Computed values

We ran r2SCAN molecular dynamics on the recoil ejection of Zn from the surface of clean wurtzite ZnO(10-10) surface (14.72 eV Zn recoil perpendicular to and away from the surface, site 0.84 Å below the outermost atom, 4 Zn–O surface bonds, cell area 1.34 nm², 0 K, one run) and found that its rise of the Zn (at 67.01 fs) is 3.56 Å, its rise of the Zn (at 79.61 fs) is 4.00 Å, its rise of the Zn (at 97.02 fs) is 4.50 Å, its rise of the Zn (at 118.01 fs) is 5.02 Å, its rise of the Zn (at 140.33 fs) is 5.54 Å and its rise of the Zn (at 161.32 fs) is 6.02 Å.